Calculated properties

LAK ΔSCF on r2SCAN geometries run on amorphous In-Ga-Zn oxide (In:Ga:Zn = 1:4:1), O atom (neighbours Ga at 1.81 Å (which has 4 O), Ga at 1.82 Å (4 O), Zn at 2.03 Å (5 O)), defect-free, quenched sample 3 (remark: not checked against measurements; a learned potential made the glass) finished: XPS chemical shift ΔEb of the O 1s level relative to its mean in the defect-free film = 0.16 eV
DFT (r2SCAN) run on amorphous In-Ga-Zn oxide (In:Ga:Zn = 10:1:1), O atom (bonded to 4 In; 3.54 Å from the defect) at interstitial H (charge +1; as a hydroxyl; nearest metals Zn at 2.5 Å, In at 2.7 Å, In at 2.8 Å, In at 2.8 Å and In at 3.4 Å) (remark: such values missed their lab check; a learned potential made the glass) finished: C_Q(¹⁷O) = 1.58 MHz, electric field gradient asymmetry parameter = 0.89
r2SCAN+rVV10 run on clean (001) facet of m-WO3, etch step SF6(g) → F (on 1 W) + SF5 (on 1 O) (SF6 breaking its S-F bond), periodic surface cell, 1.08 nm² in area finished: Bader atomic charge of the reacting tungsten atom in the transition-state structure = 3.24 e, Bader atomic charge of the reacting oxygen atom in the transition-state structure = -0.91 e, Bader atomic charge of the reacting sulfur atom in the transition-state structure = 4.15 e, Bader atomic charge of the reacting fluorine atom in the transition-state structure = -0.72 e
HSE06 ΔSCF on r2SCAN geometries run on amorphous oxide of In and Zn in the atomic ratio 1:2, Zn atom (neighbours O at 1.87, 1.91 and 1.93 Å; nearest metal Zn at 2.79 Å; 2.8 Å from the defect) at an O vacancy (charge +2; the missing O was bonded to 4 Zn; nearest metals Zn at 2.0 Å, Zn at 2.4 Å, Zn at 2.8 Å, Zn at 2.8 Å and Zn at 3.1 Å) (remark: not checked against measurements; a learned potential made the glass; includes a lasting rearrangement of the glass; without the cell's charged background, about 0.2 eV higher per unit of positive charge) finished: XPS chemical shift ΔEb of the Zn 2p level relative to its mean in the defect-free film = 0.98 eV
RPBE//rev-vdW-DF2 run on the reaction CHCCHCCF2* → CCCHCCF2* + H* on Al/Cu-terminated θ-CuAl2(101) (remark: not checked against measurements) finished: reaction energy E_rxn, non-interacting separate adsorbates = 0.20 eV
hybrid DFT (HSE06) run on zinc-blende GaP in F-43m, vacancy of Ga next to interstitial H, charge -1, spin 1/2, about Cs symmetry, nucleus: P with 3 Ga at 2.32 to 2.34 Å, 3.67 Å from the atom with the most spin, mean of 2 alike (remark: the isotropic part lacks core polarization) finished: smallest-magnitude principal value of the ³¹P hyperfine tensor = 87.7 MHz, ³¹P A-tensor principal component of second-largest magnitude = 89.0 MHz, ³¹P principal hyperfine coupling constant (largest in magnitude) = 138 MHz
optB86b-vdW on r2SCAN geometries run on MoC in No. 187, vacancy-mediated migration of Si, occupying the C lattice site, associated with a missing C atom (remark: the same calculation in r2SCAN missed its lab check) finished: diffusion activation energy at constant vacancy concentration = 2.22 eV
HSE06 ΔSCF on r2SCAN+rVV10 geometries run on hydroxylated monoclinic HfO2(-111) surface (2.3 terminal OH/nm², 2.3 bridging OH/nm²), C atom (in C12H29N3Ta; bonded to 2 H, N and C; one of 4 alike) of the adsorbed product of the step O-H* + Ta(NtBu)(NEt2)3 → O-Ta(NtBu)(NEt2)2* + HNEt2, surface coverage 0.76 nm⁻² (remark: its lab check passed, but had no case like this; the product may have lower forms) finished: C 1s binding energy (referenced to the vacuum level of the adsorbate-free surface, calibrated to one measured line) = 290.44 eV
r2SCAN with semicore states run on amorphous oxide of Ga and Zn in the atomic ratio 1:1, O atom (bonded to 1 Ga and 3 Zn at 1.84 to 2.13 Å), no defects, quench #6 (remark: such values missed their lab check; a learned potential made the glass) finished: C_Q(¹⁷O) = -3.11 MHz
DFT (PBEsol) run on bare Rh(111), band of the rock of CH3 bonded to three Rh (2 modes per cell) at the reacting site after the step InMe3 → InMe2* + Me*, 1.0 nm² cell (remark: such values missed their lab check in r2SCAN+rVV10; the product may have lower forms) finished: harmonic band position averaged over modes with intensities as weights = 444 cm^-1
r2SCAN+rVV10 run on polar orthorhombic Hf0.5Zr0.5O2 (space group Pca2_1) with 6.25% of the cations replaced by Mg and 6.25% by W, relaxed lattice parameters and positions (zero stress), one Hf14Zr14Mg2W2O64 SQS, no configurational averaging (remark: not checked against measurements) finished: calculated band-gap energy (counting any defect levels) = 2.92 eV
r2SCAN on r2SCAN+rVV10 geometries run on bare Ge(100) in the p(2×2) buckled-dimer reconstruction, surface Ge atom (bonded to 3 Ge, and to Cl of the adsorbate; 0.5 Å below the adsorbate-free surface's top heavy atom) beside reacted SiH3Cl (split into SiH3 (on Ge) and Cl (on Ge)), surface coverage 0.78 nm⁻² (remark: other products may be lower) finished: ground-state QTAIM charge of Ge = 0.43 e, q_Bader(Ge) with the core hole (hole charge included) = 0.18 e